Relaxed structures from a DFT study of the gas-phase reaction MoH2Cp2 + cyclo[NHSiH2NHSiH2] → MoH(NHSiH2NHSiH3)Cp2; second reactant: a molecular model of a silazane ring of two Si, surface modeled: silicon nitride

They can include metastable forms and fragments. Learned potentials proposed many of the starting structures.

A free molecule (10 C, 18 H, 1 Mo, 2 N and 2 Si atoms, singlet), relaxed in ωB97X-D3(BJ):
33
pbc="F F F"
Mo -0.781 0.191 0.322
C -0.471 1.488 2.133
H -0.154 2.526 2.067
C 0.389 0.358 2.319
H 1.476 0.378 2.366
C -0.419 -0.796 2.44
H -0.04 -1.811 2.524
C -1.78 -0.435 2.301
H -2.635 -1.103 2.377
C -1.811 0.995 2.134
H -2.711 1.602 2.086
C -1.127 1.983 -0.998
H -0.746 2.974 -0.76
C -0.48 1.011 -1.827
H 0.505 1.11 -2.278
C -1.34 -0.101 -1.956
H -1.086 -1.026 -2.468
C -2.513 0.118 -1.196
H -3.371 -0.548 -1.124
C -2.389 1.432 -0.62
H -3.157 1.941 -0.045
H 0.833 0.47 0.034
N -0.094 -1.728 -0.134
H -0.762 -2.484 -0.119
Si 1.545 -2.087 -0.279
H 2.333 -1.7 0.93
H 1.691 -3.561 -0.495
N 2.404 -1.295 -1.57
H 2.248 -1.664 -2.498
Si 3.378 0.11 -1.447
H 3.615 0.405 -0.013
H 4.689 -0.072 -2.133
H 2.76 1.319 -2.073
